Calculated properties

| compound | symmetry | case | functional | result |
|---|---|---|---|---|
| SnGeSiO6 | P312, no. 149 | -1.5% (0001) biaxial strain | DD-r2SCANH | calculated band-gap energy 5.94 eV |
| CuGePS | R3m, no. 160 | - | r2SCAN | lowest ω_opt(Γ) (< 0 if imaginary) 76.50 1/cm; Tr(κL)/3 at room temperature 18.10 W m⁻¹ K⁻¹; 300 K lattice thermal conductivity (LTC) transverse to the c axis 18.92 W m⁻¹ K⁻¹; average lattice thermal conductivity of the isotopically pure crystal at room temperature 18.73 W m⁻¹ K⁻¹ |